When Ca_{Al}–O_{N} in wurtzite AlN [P6_3mc, No. 186] (charge +1, spin 1/2, about C1 symmetry, nucleus: Al with 4 N at 1.86 to 1.94 Å, 1.94 Å from the atom with the most spin) is calculated with HSE06, the quadrupole coupling eQVzz/h of ²⁷Al is 9.26 MHz, the field-gradient asymmetry η is 0.49, the net spin on the atom (in its Voronoi cell) is -0.001 electrons, the net s spin on the atom (in its PAW sphere) is -0.002 electrons, the net p spin on the atom (in its PAW sphere) is -0.005 electrons and the net d spin on the atom (in its PAW sphere) is 0.003 electrons.

When Ga_{Al}–Mg_{Al} in corundum (Al2O3) (charge 0, spin 1/2, about C1 symmetry, nucleus: Al with 6 O at 1.83 to 2.00 Å, 1.95 Å from the atom with the most spin) is calculated with PBEsol on HSE06 geometries, the quadrupole coupling eQVzz/h of ²⁷Al is 3.74 MHz and the net spin on the atom (in its Voronoi cell) is -0.003 electrons.